Simulation summary

With r²SCAN, we obtain for CsIO4 (space group Pnma) a quadrupole coupling size (I) of 4.16 MHz and a highest NQR line (I) of 1.19 MHz. With r2SCAN+rVV10, we obtain for KPbMgCl6 (space group P-31c) a quadrupole coupling size (Cl) of 19.8 MHz and a highest NQR line (Cl) of 10.8 MHz. With r²SCAN, we obtain for Pd2Pt7CuSb2 (space group #65) a quadrupole coupling size (Cu) of 6.34 MHz, a highest NQR line (Cu) of 3.29 MHz, a field gradient Vzz (Sb) of -2.08 ×10²¹ V/m², a field gradient's asymmetry (Sb) of 0.46, a quadrupole coupling size (Sb) of 27.4 MHz and a highest NQR line (Sb) of 7.90 MHz. With r²SCAN, we obtain for Mg2Ag6Ga (space group #136) a quadrupole coupling size (Ga) of 13.8 MHz and a highest NQR line (Ga) of 6.91 MHz. Calculations on TiTa2Ir (space group #131) with r²SCAN yield a quadrupole coupling size (Ta) of 1503 MHz and a highest NQR line (Ta) of 320 MHz. With r²SCAN, we obtain for Hf6CrAl2 (space group #189) a quadrupole coupling size (Al) of 11.2 MHz and a highest NQR line (Al) of 3.35 MHz. Calculations on ZnRuTaO6 (space group #102) with r²SCAN yield a quadrupole coupling size (Ru) of 13.3 MHz, a highest NQR line (Ru) of 3.69 MHz, a field gradient Vzz (Ta) of 5.92 ×10²¹ V/m², a field gradient's asymmetry (Ta) of 0.68, a quadrupole coupling size (Ta) of 454 MHz and a highest NQR line (Ta) of 92.5 MHz. With r²SCAN, we obtain for HfCuIn (space group #63) a quadrupole coupling size (Cu) of 4.08 MHz, a highest NQR line (Cu) of 2.29 MHz, a field gradient Vzz (In) of -9.32 ×10²¹ V/m², a field gradient's asymmetry (In) of 0.77, a quadrupole coupling size (In) of 174 MHz and a highest NQR line (In) of 27.6 MHz.